With DD-RSH-CAM, we obtain for B on Mo's site in 2H-MoSe2 in P63/mmc a nearest-neighbour B–Se distance, charge state +1 of 2.03 Å, a B off-site displacement, q = +1 of 0.91 Å, a nearest-neighbour B–Se distance, charge state 0 of 2.03 Å, a B off-site displacement, q = 0 of 0.92 Å, a nearest-neighbour B–Se distance, charge state -1 of 2.03 Å and a B off-site displacement, q = -1 of 0.92 Å.

Calculations on the point defect B_i in cubic ZnSe with DD-RSH-CAM yield a nearest-neighbour B–Se distance, charge state +3 of 1.96 Å, a nearest-neighbour B–Zn distance, charge state +1 of 1.95 Å, a nearest-neighbour B–Se distance, charge state 0 of 1.85 Å and a nearest-neighbour B–Se distance, charge state -1 of 1.93 Å.

Calculations on interstitial B in GeAsSe in Pnna with HSE06 (remark: the guest may have taken a host atom's site) yield a nearest-neighbour B–Se distance, charge state +1 of 2.05 Å.

Calculations on the point defect B_Se in monoclinic As2Se3 in P2_1/c, No. 14 (4e position, CN = 2 (As), average neighbour distance 2.41 Å) with DD-RSH-CAM yield a nearest-neighbour B–Se distance, charge state +1 of 2.02 Å, a B off-site displacement, q = +1 of 1.84 Å, a nearest-neighbour B–Se distance, charge state -1 of 2.01 Å and a B off-site displacement, q = -1 of 2.02 Å.